Computed values

## N_O with added H near the a-SiO2/a-InGaZnO4 interface, a-InGaZnO4 side of interface 1, d = 1.3 Å
TASK results
remark: one site in one model; shallow levels aren't counted; the passivant doesn't stay bonded at the defect; includes a wider rearrangement of the stack; a more oxidized form may be more stable
thermodynamically stable charge state with EF at the valence band maximum of amorphous InGaZnO4: 6 e
stable charge state at the CBM of amorphous InGaZnO4: 0.00 e

## V_Ga near the a-Al2O3/a-InGaZnO4 interface, a-InGaZnO4 side of interface 1, d = 2.2 Å
r2SCAN results
remark: one site in one model; shallow levels aren't counted; includes a wider rearrangement of the stack
thermodynamically stable charge state with EF at the valence band maximum of amorphous InGaZnO4: 3 e
stable charge state at the CBM of amorphous InGaZnO4: -3 e